Simulation summary

Crystal; Space group; Case; Theory; Remark; Isotropic ⁷³Ge hyperfine coupling a [MHz]; Axial ⁷³Ge hyperfine coupling b (A∥ = a + 2b) [MHz]
zinc-blende SiGe; F-43m; C on Si's site next to interstitial H, an ordered alloy, charge 0, spin 1/2, about C3v symmetry, nucleus: Ge with 4 Si at 2.39 to 2.40 Å, 7.54 Å from the atom with the most spin, mean of 3 alike; r2SCAN on HSE06 geometries; the isotropic part lacks core polarization; -3.67; -0.32
rutile GeO2; #136; missing oxygen atom, charge +1, spin 1/2, about C2v symmetry, nucleus: Ge with 5 O at 1.82 to 1.90 Å, with the most spin, mean of 2 alike; DD-PBE0 on HSE06 geometries; "this charge is never the stable one; the isotropic part lacks core polarization"; -185; -6.50
β-Si3N4; P63/m; Ge on Si's site next to a vacancy of N, charge 0, spin 1/2, on the N site with 3 Si at a mean 1.73 Å, about Cs symmetry, nucleus: Ge with 3 N at 1.90 to 1.95 Å, part of the defect, 2.71 Å from the atom with the most spin; HSE06; the isotropic part lacks core polarization; 81.8; -5.54
diamond-cubic Ge; Fd-3m; vacancy of Ge next to a vacancy of Ge, at the measured lattice, charge -1, spin 1/2, about Cs symmetry, nucleus: Ge with 3 Ge at 2.48 to 2.50 Å, 3.42 Å from the atom with the most spin; PBEsol on HSE06 geometries; "this charge is never the stable one; another electronic state than HSE06's; may be spin-contaminated; the isotropic part lacks core polarization"; -2.83; -0.09